Computed values

With r2SCAN+rVV10, we obtain for amorphous Si78B22 oxynitride with 21% N (remark: a learned potential made the glass; the cells have voids) a longitudinal sound velocity of 6.53 km s⁻¹ and a shear wave speed of 3.83 km s⁻¹.

Calculations on silicon calcium boron oxynitride glass (Ca/(Si+Ca+B) = 0.39, B/(Si+Ca+B) = 0.1, N/(N+O) = 0.18) with r2SCAN+rVV10 (remark: a learned potential made the glass) yield a longitudinal sound velocity of 6.06 km s⁻¹ and a shear wave speed of 3.29 km s⁻¹.

Calculations on Si0.74B0.21Zr0.05O1.9 glass with r2SCAN+rVV10 (remark: a learned potential made the glass; the cells have voids) yield a longitudinal sound velocity of 5.40 km s⁻¹ and a shear wave speed of 3.08 km s⁻¹.

With r2SCAN+rVV10, we obtain for Si0.37B0.35Al0.28O1.69 glass (remark: a learned potential made the glass) a longitudinal sound velocity of 5.28 km s⁻¹ and a shear wave speed of 3.11 km s⁻¹.

Calculations on Si0.48B0.3Al0.14Sr0.08O1.7 glass with r2SCAN+rVV10 (remark: a learned potential made the glass) yield a longitudinal sound velocity of 5.22 km s⁻¹ and a shear wave speed of 3.08 km s⁻¹.

With r2SCAN+rVV10, we obtain for amorphous Si71B29 oxide (remark: a learned potential made the glass; the cells have voids) a longitudinal sound velocity of 5.40 km s⁻¹ and a shear wave speed of 3.23 km s⁻¹.

Calculations on O-W glass (25 at.% W, balance O) with r2SCAN+rVV10 (remark: a learned potential made the glass; the cells have voids) yield a longitudinal sound velocity of 2.23 km s⁻¹ and a shear wave speed of 1.32 km s⁻¹.

With r2SCAN+rVV10, we obtain for silicon boron oxynitride glass (B/(Si+B) = 0.42, N/(N+O) = 0.18) (remark: a learned potential made the glass) a longitudinal sound velocity of 5.99 km s⁻¹ and a shear wave speed of 3.46 km s⁻¹.